First-principles data

Compound  Symmetry  Method  Remark  Result  observed
Ta3Al2C(100) [P4132] grown on SrO(100) [Fm-3m]  -  r²SCAN+rVV10  -  smallest cross-interface atomic separation 1.79 angstrom; potential step due to the interface dipole 3.58 eV  -
TmTl(100) [Pm-3m] grown on LiI(100) [Fm-3m]  -  r²SCAN+rVV10  this method failed a lab check: work of separation  work of separation per unit area 0.565 J/m2  -
MgO(100) [Fm-3m] grown on ErNiSb(100) [F-43m]  -  r²SCAN+rVV10  -  work of separation per unit area 0.806 J/m2; smallest cross-interface atomic separation 2.00 angstrom; potential step due to the interface dipole -1.38 eV  -
HfTa3Ni3Al5  Cm  DFT (r2SCAN)  the magnetic order is undecided  highest magnetic moment on any atom 0.43 Bohr magnetons; magnetization 0.13 T; magnitude of the spin polarisation of the Fermi-level density of states 12 %; FM stabilisation energy against the most favourable competing order 2 meV per magnetic atom  -
Co(10-11) [P63/mmc]/ZnF2(100) [P42/mnm]  -  r²SCAN+rVV10 with HSE06 band edges  this method failed a lab check: a barrier's change between two metals on one substrate  Schottky barrier Φ_n 2.07 eV; Schottky barrier Φ_p 4.08 eV  -
BeS(110) [F-43m] covered by CdSe(110) [F-43m]  -  r²SCAN+rVV10 with HSE06 band edges  -  valence band step from BeS to CdSe 0.732 eV; conduction band step from BeS to CdSe -1.96 eV  -
aluminum nitride  -  r²SCAN+rVV10  -  calculated bandgap energy 4.9 eV  band gap = 6.2 eV (2H, 300 K)
Co3Ni5  P2/m  DFT (r2SCAN)  -  formation enthalpy 0.0 eV per atom  -